DFT results

compound & space group & functional & volume [Å³ per atom] \\
\hline
CaRh3ZnGa & P-6m2 & r²SCAN & 16.9 \\